Computed values

slab of Ge(110) whose top-layer atoms are each capped with one H, etch step (*Ge)(*GeH)2GeCl + HF(g) → (*Ge)(*GeH)GeClF + *GeH2 (HF breaking the Ge-Ge chain bond), periodic slab with a lateral area of 1.36 nm² by HSE06-D3(BJ)//r2SCAN+rVV10 (remark: not checked against measurements) → reactant adsorption energy (negative if bound) -0.28 eV, product energy minus the sum of the isolated reactant energies 1.08 eV, energy change on forming the product from the separated reactants at the most favourable site identified 1.01 eV